crystal & symmetry & functional & result & observed \\
\hline
face-centered cubic Cu & - & DFT (PBE) & bulk modulus 139 GPa & bulk modulus = 137.8 GPa \\
CrSi$_{4}$NbN$_{6}$ & P$\bar{3}$m1, #164 & optB86b-vdW & magnetic moment 0.3 μB/atom & - \\